According to HSE06 hybrid DFT, one F atom replacing one O atom in amorphous Ga-Zn oxide (Ga:Zn atomic ratio 1:5) (oxygen position formerly bound to one gallium (1.87 Å) and three zinc atoms (2.02, 2.03, 2.12 Å)) (remark: a learned potential made the glass; not checked against measurements; one site in one model; the ion has left its site, so it's more like an interstitial near a neutral vacancy) has an E_CBM - E(+1/-1) of -0.36 eV.